Simulation summary

Within non-spin-polarized r²SCAN+rVV10//rev-vdW-DF2 in VASP, cleavage of adsorbed Hf(NH)Br3 into adsorbed Hf(NH)Br2 and Br on HfN(100) (remark: the same calculation in rev-vdW-DF2 missed its lab check; these minima needn't be the lowest) is found to have a forward barrier from the local minimum just before the transition state of 0.765 eV and a reverse barrier from the local minimum just after the transition state of 0.072 eV. the reaction NH3* → NH2* + H* on η2-CuAl(001) was studied in non-spin-polarized r²SCAN+rVV10//rev-vdW-DF2 in VASP (remark: the same calculation in rev-vdW-DF2 missed its lab check; these minima needn't be the lowest), where its forward barrier from the local minimum just before the transition state equals 1.187 eV and its reverse barrier from the local minimum just after the transition state equals 0.750 eV. the reaction AlH(CH3)2I* → AlH(CH3)I* + CH3* on θ-CuAl2(101) was studied in non-spin-polarized r²SCAN+rVV10//rev-vdW-DF2 in VASP (remark: the same calculation in rev-vdW-DF2 missed its lab check; these minima needn't be the lowest), where its forward barrier from the local minimum just before the transition state equals 0.321 eV and its reverse barrier from the local minimum just after the transition state equals 0.667 eV.